{"compound": "YTa2Ga4", "space_group": "I4/mmm", "method": "DFT (r2SCAN)", "ρ_calc [g/cm3]": 9.743, "⟨dNN⟩ [Å]": 2.697, "lattice parameter a [Å]": 6.712, "c-axis lattice parameter [Å]": 5.521, "mean bond length between the Y site and its 4 nearest neighbours [Å]": 2.897}